Within optB88-vdW, the (010) surface of TiTaAl4 (space group Amm2) (7.7 Å film) is found to have a N(E) within ~0.2 eV of E_F of 0.492 states/eV per atom.
Within PBE+D3, the (11-20) surface of Al4P3As (space group R3m) (7.9 Å film) is found to have a VBM depth below vacuum of 5.80 eV.
Within MACE-MPA-0+D3(BJ) (machine-learned potential), a Zn-on-Ga substitution (Zn_Ga) in ordered In1.5Ga0.5O3 (space group R3) (1 out of 4) is found to have a substitution energy E_sub of 1.99 eV.
FeIr3 (space group Pm-3m) was studied in DFT-PBEsol (remark: doubtful), where its lattice constant a equals 3.746 Å. When it is measured, a = 3.792 Å (chengdeite).